Computed values

Crystal	Space group	Theory	Remark	E − E(P-6m2 ordering) [meV per atom]
LiSr2AgP2	Amm2	WC	doubtful: it includes the strain energy of another functional's geometry	1.145
Zr4AlIn	Cm	DFT (LDA)	doubtful: it includes the strain energy of another functional's geometry	-4.659
Ca2AgAuAs2	Amm2	DFT (r2SCAN)	-	2.870
orthorhombic AgAuIn4	No. 51	DFT-PBEsol	doubtful: the cells may differ in a second way, such as a distortion that only some of them made, so their differences needn't come from the stated change	-4.790